Formula  Case  Method  Remark  Result
Ru(0001)-(2×2) with 0.25 ML of O in hcp sites  I atom (bonded to Hf, and to 3 Ru of the surface; one of 2 alike) of intact adsorbed HfI4, surface coverage 0.99 nm⁻²  RPBE ΔSCF on r²SCAN+rVV10 geometries  not checked against measurements; partly dissociated, with a bond stretched by over 18%; a bond of the surface opens  I 3d5/2 binding energy plus the adsorbate-free surface's work function minus the 3d5/2 binding energy of I bonded to Hf in gaseous HfI4 -1.13 eV
OH-terminated amorphous Al2O3 (7.2 OH nm⁻²)  I atom (bonded to Si) of intact adsorbed SiI4, surface coverage 0.90 nm⁻²  HSE06 ΔSCF on r²SCAN+rVV10 geometries  not checked against measurements; one small patch, and a learned potential made the glass; the surface is metastable, as it has a lower form; at best metastable, as a reacted form is lower  I 3d5/2 core-level shift (CLS) from the line of I bound to Si in gas-phase SiI4 -3.05 eV
pristine RuAl (110) facet  I atom (bonded to H, and to 2 Ru of the surface) of intact adsorbed HI, surface coverage 1.00 nm⁻²  r²SCAN ΔSCF on r²SCAN+rVV10 geometries  not checked against measurements; at best metastable, as a reacted form is lower  I 3d5/2 binding energy plus the adsorbate-free surface's work function minus the 3d5/2 binding energy of I bonded to H in gaseous HI -1.79 eV; I 3d5/2 BE shift, initial-state part (adsorbate-free surface WF added, reference: I bonded to H in gas-phase HI) 2.09 eV; I 3d5/2 BE shift due to final-state effects, referenced to I bound to H in HI vapor (WF of the adsorbate-free surface added to the BE) -3.88 eV
amorphous InGaZnO4 with 6.9 OH per nm²  I atom (bonded to In of the surface; accepting 2 H bonds from O) of reacted SiH2I2 (split into SiH2 (on O), I (on Zn) and I (on In)), coverage 0.86 per nm²  PBEsol ΔSCF on r²SCAN+rVV10 geometries  not checked against measurements; one small patch, and a learned potential made the glass; the surface is metastable, as it has a lower form; other products may be lower  I 3d5/2 core-level shift (CLS) from the line of I bound to Si in gas-phase SiH2I2 -2.14 eV
p(2×2)-O/Ir(111) (0.25 ML, fcc hollow)  I atom (in HfI3; bonded to Hf, and to Ir of the surface; one of 2 alike) of reacted HfI4 (split into HfI3 (on Ir and O) and I (on Ir)), surface coverage 0.98 nm⁻²  RPBE ΔSCF on r²SCAN+rVV10 geometries  not checked against measurements; other products may be lower  I 3d5/2 binding energy plus the adsorbate-free surface's work function minus the 3d5/2 binding energy of I bonded to Hf in gaseous HfI4 -1.62 eV
α-cristobalite SiO2(101) surface with 4.9 single silanol groups per nm²  I atom (in HHfI2S; bonded to Hf; one of 2 alike) of the adsorbed product of the step O-HfI3* + H2S → O-HfI2(SH)* + HI (earlier: HfI4 binds at O-H and loses I as HI), surface coverage 0.61 nm⁻²  HSE06 ΔSCF on r²SCAN+rVV10 geometries  not checked against measurements; the product may have lower forms  I 3d5/2 core-level shift (CLS) from the line of I bound to Hf in gas-phase HfI4 -1.11 eV
hydroxyl-covered monoclinic HfO2(-111) with OH densities of 2.3 nm⁻² (terminal) and 2.3 nm⁻² (bridging)  I atom (in HHfI2O; bonded to Hf) of the adsorbed product of the step O-HfI3* + H2O → O-HfI2(OH)* + HI (earlier: HfI4 binds at O-H and loses I as HI), surface coverage 0.76 nm⁻²  r²SCAN ΔSCF on r²SCAN+rVV10 geometries  not checked against measurements; the product may have lower forms  I 3d5/2 core-level shift (CLS) from the line of I bound to Hf in gas-phase HfI4 -1.93 eV; initial-state contribution to the iodine 3d5/2 chemical shift from iodine bonded to hafnium in HfI4 vapour -1.21 eV; final-state effect on the I 3d5/2 core-electron binding energy shift from I bonded to Hf in gaseous HfI4 -0.72 eV
amorphous Si3N4 with 4.3 NH2 and 4.3 NH per nm²  I atom (bonded to Hf; one of 4 alike) of intact adsorbed HfI4, coverage 0.86 per nm²  HSE06 ΔSCF on r²SCAN+rVV10 geometries  not checked against measurements; one small patch, and a learned potential made the glass; the surface is metastable, as it has a lower form; at best metastable, as a reacted form is lower  I 3d5/2 core-level shift (CLS) from the line of I bound to Hf in gas-phase HfI4 -3.34 eV
pristine TiN (100) facet  I atom (bonded to Ti of the surface; one of 2 alike) of intact adsorbed SiH2I2, surface coverage 0.86 nm⁻²  r²SCAN ΔSCF on r²SCAN+rVV10 geometries  not checked against measurements; partly dissociated, with a bond stretched by over 18%  I 3d5/2 binding energy plus the adsorbate-free surface's work function minus the 3d5/2 binding energy of I bonded to Si in gaseous SiH2I2 -4.52 eV; I 3d5/2 BE shift, initial-state part (adsorbate-free surface WF added, reference: I bonded to Si in gas-phase SiH2I2) -2.28 eV; I 3d5/2 BE shift due to final-state effects, referenced to I bound to Si in SiH2I2 vapor (WF of the adsorbate-free surface added to the BE) -2.24 eV
Si(100)-(2×1), with one Cl on each dimer atom  I atom (bonded to Si of the surface) of reacted HfI4 (split into ClHfI3 (with Cl from the slab, with no bond to the surface) and I (on Si)), coverage 0.85 per nm²  r²SCAN ΔSCF on r²SCAN+rVV10 geometries  not checked against measurements; other products may be lower  I 3d5/2 core-level shift (CLS) from the line of I bound to Hf in gas-phase HfI4 -1.28 eV; initial-state contribution to the iodine 3d5/2 chemical shift from iodine bonded to hafnium in HfI4 vapour 0.27 eV; final-state effect on the I 3d5/2 core-electron binding energy shift from I bonded to Hf in gaseous HfI4 -1.55 eV
pristine NiAl (110) facet  I atom (bonded to Si; one of 3 alike) of intact adsorbed SiI4, surface coverage 1.08 nm⁻²  PBEsol ΔSCF on r²SCAN+rVV10 geometries  not checked against measurements; at best metastable, as a reacted form is lower  I 3d5/2 binding energy plus the adsorbate-free surface's work function minus the 3d5/2 binding energy of I bonded to Si in gaseous SiI4 -1.75 eV
bare (001) surface of C54-TiSi2  I atom (bonded to Si, and to Ti of the surface; one of 2 alike) of intact adsorbed SiH2I2, surface coverage 0.64 nm⁻²  PBEsol ΔSCF on r²SCAN+rVV10 geometries  not checked against measurements; the thin slab distorts; the surface is metastable, as it has a lower form; at best metastable, as a reacted form is lower  I 3d5/2 binding energy plus the adsorbate-free surface's work function minus the 3d5/2 binding energy of I bonded to Si in gaseous SiH2I2 -2.02 eV
clean CoSi2(111) with the surface stacking sequence Si/Co/Si  I atom (bonded to Si, and to Co of the surface) of intact adsorbed SiH2I2, surface coverage 0.91 nm⁻²  PBEsol ΔSCF on r²SCAN+rVV10 geometries  not checked against measurements; at best metastable, as a reacted form is lower  I 3d5/2 binding energy plus the adsorbate-free surface's work function minus the 3d5/2 binding energy of I bonded to Si in gaseous SiH2I2 -1.01 eV